* polar orthorhombic HfO$_{2}$ in Pca2$_{1}$, vacancy-mediated N diffusion on the O sublattice, path: the lowest for long-range travel along one line, charge -1: DFT-PBEsol (remark: a change of spin could lower the barrier; a rival form or path lies close; not checked against measurements) lowest principal value of the elastic dipole difference, saddle point minus orientation-averaged ground state (positive = expansive) -4.4 eV, intermediate principal value of the saddle-point elastic dipole tensor relative to the orientation-averaged ground state (positive = expansive) 0.9 eV, largest principal value of the saddle-point elastic dipole tensor relative to the orientationally averaged ground-state dipole tensor (positive for lattice expansion) 12.8 eV